First-principles data

According to LDA, trigonal ordered TiS₀.₂Se₁.₈ in P3m1 (cell parameters taken from Hf₅SSe₉) has an average DOS within approximately ±0.4 eV of the Fermi level of 0.635 states/eV per atom.

According to GGA-PBEsol, Y2FeC in Immm (spins alternating (001) planes) has a net magnetic moment μ of 0.00 Bohr magnetons per atom.

According to GGA-PBEsol, tetragonal P4 S1 Sc5 in I4/mmm (under 3 GPa pressure) has an atomic volume of 17.4 A^3/atom.

According to PET-OMAD-S (machine-learned potential), orthorhombic Ba3 O9 Ti2 Zr1 in Amm2 (under 6 GPa pressure) has an atomic volume of 12.8 A^3/atom.

According to LAK, tetragonal Cr1 N3 Nb2 in I4/mmm has a net magnetic moment μ of 0.49 Bohr magnetons per atom.

At the PET-OMat-S (machine-learned potential) level, orthorhombic Al2 Ge1 Sn1 Sr3 in Imm2 shows an atomic volume of 30.4 A^3/atom.

According to HSE, monoclinic Mg2 O12 Pd2 Se1 Te1 in C2 has a mean distance d_avg of the 6 nearest atoms from the Mg site of 2.157 angstrom.

According to optB86b-vdW, C18H16N4O2 in P-1 (remark: doubtful) has a conduction-band effective mass of 5.21 m_e.